Computed values

V6C5 in P3112 by DFT-r2SCAN -> energy given off on taking up solid Mg 0.00 eV per Mg atom, mass that the first step takes up as Mg 0.0 %
Ni2PrGe2 in I4/mmm, #139 by DFT-r2SCAN -> energy given off on taking up solid Mg 0.17 eV per Mg atom, mass that the first step takes up as Mg 14.1 %
CuNbTe2 in P63mc by DFT-r2SCAN (remark: the crystal is unstable) -> energy given off on taking up solid Mg 2.13 eV per Mg atom
Tc2LaGe2 in C2/m, #12 by DFT-r2SCAN -> energy given off on taking up solid Mg 0.40 eV per Mg atom, mass that the first step takes up as Mg 5.7 %